Simulation summary

| crystal | symmetry | case | theory | calculated VBM–CBM gap [eV] | observed |
|---|---|---|---|---|---|
| CoNi4 intermetallic | I4/mmm, no. 139 | lattice parameters set to RhNi4 values | HSE12s | 0.00 | - |
| tin sulfide SnS2 | P21/c, no. 14 | - | B1WC | 3.00 | SnS2 (P-3m1): band gap 2.1 eV (n-type) |
| PdPtBi2O8 | P2/m | +1% biaxial strain in the (100) plane | rMS-RPBEl | 0.00 | - |
| CoNiCu3Al5 intermetallic | P4mm, no. 99 | - | HSE | 0.00 | - |